Computed values

## reactant complex of the gas-phase reaction HfCpCl3 + Si(NH2)4 → Hf(NHSi(NH2)3)CpCl2 + HCl, singlet; second reactant: a molecular model of an amino group; surface modeled: silicon nitride
ωB97X-D3(BJ) results
H-Cl internuclear distance for the bond formed in going from reactants to products: 2.70 Å
Mayer bond order of the H–Cl bond formed in the reaction: 0.00

## amorphous oxide with a metal composition of In:Ga:Zn = 1:1:2, In atom (bonded to 6 O at 2.09 to 2.34 Å), sample 1, generated by quenching, no defect introduced
r2SCAN meta-GGA results
remark: such values missed their lab check, which had only other elements; a learned potential made the glass
¹¹⁵In quadrupole coupling C_Q (eQV_zz/h): -146 MHz
electric-field-gradient (EFG) asymmetry η: 0.82